Simulation summary

According to HSE06 on r²SCAN+rVV10 geometries, Si-substituted wurtzite Al0.75Sc0.25N (cation-site fraction 6.25%) with compensating cation vacancies (cation-site fraction 2.08%) (uniform switching path through layered-hexagonal, (0001) film, ε_biax = +3%, one quasirandom Al32Sc12Si3N48 cell) has a calculated band gap (at the transition state) of 3.1 eV.
At the HSE06 on r²SCAN+rVV10 geometries level, antipolar orthorhombic (Pbca) ZrO2 co-doped with 3.12 cat.% Ge and 3.12 cat.% Ce (zero stress, one Zr30GeCeO64 special quasirandom structure (SQS)) (remark: not checked against measurements) shows a calculated band gap (counting any defect levels) of 4.1 eV.
At the DFT-LDA level, perovskite SrZrO3:(La,K) with 1 La and 1 K on the Sr sublattice, 8 formula units (most stable of the arrangements considered, mechanically free, symmetry Pm) (remark: not checked against measurements) shows a calculated band gap of 3.8 eV.
At the rev-vdW-DF2 with spin-orbit coupling level, α-In2Se3-structured bilayer Ga2Te3 with cation coordination 4-6-6-4 and site sequence AbBcA BaCcB from bottom to top (site letters run upward through the stack, cations lowercase and anions uppercase) (remark: not checked against measurements; rough, as the gap is nearly or fully closed; a layer's own planes slip at some shifts, so it may keep its form only by symmetry; a negative gap means that bands overlap) shows a calculated band gap of -0.1 eV.
According to r²SCAN+rVV10, Ruddlesden-Popper Sr5Ti4O13 with 1 Sr replaced by K and 1 Ti replaced by Ta per 2 formula units (most stable configuration found, fully relaxed cell, C2 symmetry) (remark: not checked against measurements) has a calculated band gap of 2.3 eV.
According to HSE06 on r²SCAN+rVV10 geometries, polar orthorhombic (Pca21) Hf0.5Zr0.5O2 with Ta on 12.5% of the cation sites and N on 6.25% of the anion sites (stress-free, one quasi-random Hf14Zr14Ta4O60N4 cell, uniform polarization reversal through the tetragonal structure) (remark: the tetragonal structure is distorted) has a calculated band gap (at the transition state) of 4.5 eV.
According to HSE06 on r²SCAN+rVV10 geometries, HfO2:(Sr,W) in the polar Pca2₁ phase, on 3.12% and 3.12% of cation sites respectively (zero stress, single Hf30SrWO64 SQS cell, homogeneous polarization switching with polar and spacer layers interchanged) (remark: another path to the same state is lower) has a calculated band gap (at the transition state) of 4.4 eV.
At the HSE06 on r²SCAN+rVV10 geometries level, rock-salt BaO with 1 Mg for Ba in 16 formula units (stress-free, space group R3m) (remark: not checked against measurements) shows a calculated band gap of 3.6 eV.
According to HSE06 on r²SCAN+rVV10 geometries, Ca+Sn co-substituted rocksalt AlN (cation-site fractions: 16.7% Ca, 16.7% Sn) (zero stress, one Al32Ca8Sn8N48 special quasirandom structure (SQS)) (remark: this method missed its lab check) has a calculated band gap (counting any defect levels) of 3.0 eV.
According to r2SCAN meta-GGA, zinc blende GaN with Sb on 16.7% of the cation sites (stress-free, one quasi-random Ga40Sb8N48 cell) (remark: the same calculation in HSE06 missed its lab check) has a calculated band gap (counting any defect levels) of 0.7 eV.
At the HSE06 on r²SCAN+rVV10 geometries level, wurtzite-type AlN with calcium substituted on 16.7% and zirconium on 16.7% of the cation sites ((0001) film, +2% biaxial strain, one Al32Ca8Zr8N48 SQS, lowest-barrier unconstrained switching path found, 48 f.u.) shows a calculated band gap (at the transition state) of 3.0 eV.
According to HSE06 on r²SCAN+rVV10 geometries, polar orthorhombic (Pca21) Hf0.25Zr0.75O2 with Ti on 3.12% of the cation sites (stress-free, one quasi-random Zr24Hf7TiO64 cell, uniform polarization reversal with oxygen crossing the cation planes, through Pbcm) has a calculated band gap (at the transition state) of 4.8 eV.